{"compound": "hydroxylated α-cristobalite SiO₂(101) (single silanols, 4.9 OH/nm²)", "system": "band of the O-H stretch of OH bonded to Hf (the 3rd highest in wavenumber of 3 such; one mode per cell) at the reacting site before the step Hf-O-H* + SiCl4 → Hf-O-SiCl3* + HCl (earlier: HfCl4 binds at O-H and loses Cl as HCl, then H2O replaces the grafted group's Cl with OH, releasing HCl (three times)), 1.6 nm² per periodic cell", "method": "rev-vdW-DF2", "remark": "not checked against measurements", "infrared intensity (per cell, field normal to the surface) [km/mol]": 18}
{"compound": "Si(100)-(2×1):H with one H bonded to each Si of every dimer", "system": "band of the Si-Cl stretch of Cl bonded to Si (mixed with the Si-Si stretch of Si bonded to three Cl and Si; one mode per cell) at the reacting site after the step Si-H* + SiCl4 → Si-SiCl3* + HCl, 1.2 nm² per periodic cell", "method": "r²SCAN+rVV10", "remark": "not checked against measurements; this method's intensities are noisy on Si and Ge, and weak ones by twofold or more; the product may have lower forms", "infrared intensity (per cell, field normal to the surface) [km/mol]": 25}
{"compound": "hydroxylated MgO(111), with 13.1 bridging OH per nm²", "system": "band of the Mo-O stretch of O bonded to three Mg and Mo (mixed with the skeletal bend at Mg bonded to six O; one mode per cell) at the reacting site after the step O-H* + MoO2Cl2 → O-MoO2Cl* + HCl, 0.9 nm² per periodic cell", "method": "r²SCAN+rVV10", "remark": "not checked against measurements; the product may have lower forms", "infrared intensity (per cell, field normal to the surface) [km/mol]": 110}
{"compound": "β-Si₃N₄(0001) functionalized with NH₂ at 6.0/nm² and NH at 6.0/nm²", "system": "band of the N-H stretch of hydrogen-bonded NH2 bonded to two Si (the lower in wavenumber of 2 such; one mode per cell) at the reacting site before the step N-MoF5* + NH3 → N-MoF4(NH2)* + HF (earlier: MoF6 binds at N-H and loses F as HF; one surface proton had also moved), 1.5 nm² per periodic cell", "method": "r²SCAN+rVV10", "remark": "not checked against measurements", "infrared intensity (per cell, field normal to the surface) [km/mol]": 5.6}
{"compound": "clean Si0.25Ge0.75(001)-2×1", "system": "band of the umbrella of SiH3 bonded to Si (one mode per cell) at the reacting site after the step Si2H6(g) → Si2H5* + H* (at the two atoms of one dimer (bare Si and bare Si)), 2.5 nm² per periodic cell", "method": "rev-vdW-DF2", "remark": "not checked against measurements; the product may have lower forms", "infrared intensity (per cell, field normal to the surface) [km/mol]": 8.8}
{"compound": "HfO₂(-111) (monoclinic, hydroxylated, terminal OH 2.3/nm², bridging OH 2.3/nm²)", "system": "band of the symmetric C-H stretch of CH3 bonded to Si (3 modes per cell) at the reacting site after the step O-H* + SiMe3(NMe2) → O-SiMe3* + HNMe2, 1.3 nm² per periodic cell", "method": "rev-vdW-DF2", "remark": "not checked against measurements; the product may have lower forms", "infrared intensity (per cell, field normal to the surface) [km/mol]": 1.6}
{"compound": "Ge(100)-(2×1) surface made up of H–Ge–Ge–SH dimers with all SH groups on one side of the row", "system": "band of the bend of SH bonded to Ge (4 modes per cell), 1.3 nm² per periodic cell", "method": "rev-vdW-DF2", "remark": "not checked against measurements", "infrared intensity (per cell, field normal to the surface) [km/mol]": 1.8}
{"compound": "amorphous Al₂O₃ slab bearing 7.2 OH per square nanometer of surface", "system": "band of the bend of OH bonded to two Al (the 4th highest in wavenumber of 6 such; one mode per cell), 1.1 nm² per periodic cell", "method": "rev-vdW-DF2", "remark": "not checked against measurements; one small patch, and a learned potential made the glass", "infrared intensity (per cell, field normal to the surface) [km/mol]": 44}